Calculated properties

compound & method & result \\
\hline
magnesium silicide (111) (Fm$\bar{3}$m)/tungsten diselenide (0001) (P6$_3$/mmc) heterojunction & r²SCAN+rVV10 with HSE06 band edges & valence band offset (Mg$_2$Si relative to WSe$_2$) 1.04 eV; conduction band offset (Mg$_2$Si relative to WSe$_2$) 0.166 eV \\
BaB$_2$Se$_6$(001) (Cmce)/sodium selenide (110) (Fm$\bar{3}$m) heterojunction & r²SCAN+rVV10 with HSE06 band edges & valence band offset (BaB$_2$Se$_6$ relative to Na$_2$Se) 0.0230 eV; conduction band offset (BaB$_2$Se$_6$ relative to Na$_2$Se) -0.334 eV \\
R-3c LaAlO3(10-14) on R-3m Sr3V2O8(01-12) & r²SCAN+rVV10 with HSE06 band edges & valence band offset (LaAlO$_3$ relative to Sr$_3$V$_2$O$_8$) 0.381 eV; conduction band offset (LaAlO$_3$ relative to Sr$_3$V$_2$O$_8$) 0.392 eV \\
SiGe(110) (F$\bar{4}$3m)/Ba$_3$As$_2$O$_8$(01$\bar{1}$2) (R$\bar{3}$m) heterojunction & r²SCAN+rVV10 with HSE06 band edges & valence band offset (SiGe relative to Ba$_3$As$_2$O$_8$) 2.92 eV; conduction band offset (SiGe relative to Ba$_3$As$_2$O$_8$) -2.34 eV \\